{"formula": "Y6IrO12", "sg": "R-3", "case": "uniaxial strain ε = +4.5% along [0001]", "xc": "r2SCAN", "remark": "doubtful", "electron effective mass [m_e]": 2.19}